Computed values

When the reaction Ni(tmeda)Cl2* → Ni(tmeda)Cl* + Cl* on Ni/Si-terminated NiSi(111) precovered with 5.2 CH3 per nm² (1.54 nm² cell, tmeda: tetramethylethylenediamine) is calculated with rev-vdW-DF2 (remark: DFT didn't follow the whole path), the transition-state Ni–Cl bond length for the bond being broken is 2.29 Å, the absolute value of the transition-state imaginary frequency, frozen slab is 42 cm-1, the net Bader charge of the adsorbate at the transition state is -0.28 e and the zero-point vibrational energy correction to the forward reaction barrier is -0.05 eV.